Simulation summary

Formula, Symmetry, System, Theory, Remark, Result
elemental silicon, -, "Pt_Si-As_Si complex, charge -1, spin 1, about C3v symmetry, nucleus: Si with 4 Si at 2.36 Å, 7.69 Å from the atom with the most spin, mean of 6 alike", PBEsol on HSE06 geometries, the ground state is unsure; sensitive to the k-mesh, net spin within the atom's Voronoi cell 0.016 electrons
sinoite (disilicon dinitride oxide), -, "V_N-C_N complex, charge +3, spin 1/2, about C1 symmetry, nucleus: Si with 1 O at 1.61 Å, 2 N at 1.71 to 1.72 Å and 1 C at 1.81 Å, 1.81 Å from the atom with the most spin", r2SCAN on HSE06 geometries, -, net spin within the atom's Voronoi cell 0.004 electrons
A-type lanthanum sesquioxide, -, "O_i center, charge +1, spin 1/2, about Ci symmetry, nucleus: La with 7 O at 2.36 to 2.73 Å, 4.73 Å from the atom with the most spin, mean of 2 alike", r2SCAN on HSE06 geometries, this charge is never the stable one, net spin within the atom's Voronoi cell 0.000 electrons
monoclinic hafnium(IV) oxide, "P21/c, No. 14", "Si_Hf-N_O complex, charge 0, spin 1/2, on the O site with 4 Hf at a mean 2.20 Å, about C1 symmetry, nucleus: Si with 3 O at 1.65 to 1.71 Å and 1 N at 1.77 Å, part of the defect, 1.77 Å from the atom with the most spin", hybrid DFT (HSE06), this charge is never the stable one, net spin within the atom's Voronoi cell -0.004 electrons; local s-channel spin population (PAW-sphere projection) -0.005 electrons; net p-electron spin within the atom's projector augmented-wave sphere -0.007 electrons; d-orbital spin population in the atom's PAW sphere 0.004 electrons